Within r2SCAN+rVV10, an Ir atom (bonded to 6 O) of gaseous tris(acetylacetonato)iridium (Ir(acac)3) (isolated molecule) is found to have a bond length Ir-O of 2.00 Å.